First-principles data

Nb monomer at an A step (square microfacet) on Pd(111) by PBEsol (remark: the same calculation in r2SCAN+rVV10 missed its lab check on metal adatoms; the adatom is metastable, as it's lower once it enters or rearranges the surface) → adsorption energy at the step foot, relative to the free atom (negative = bound) -8.542 eV